First-principles data

formula	space group	functional	result
ScKSe2	R-3m	r²SCAN+rVV10	electron DOS mass mde 1.9 mₑ; effective density of states at the conduction band edge at room temperature 6.8e+19 per cm³; gap to the next-higher conduction band 1.32 eV; mh 0.59 mₑ; valence-band density-of-states effective mass 1.2 mₑ; 300 K effective density of valence-band states NV 3.5e+19 per cm³
CeIrGe3	I4mm	r2SCAN	logarithmic derivative of the magnetic moment with respect to volume 0.63; bulk modulus under hydrostatic loading 111 GPa
ternary skutterudite Sn3Co2Se3	-	r2SCAN	E_form -0.35 eV atom⁻¹
HfPN3	C2/c	HSE06	calculated electronic band gap 3.54 eV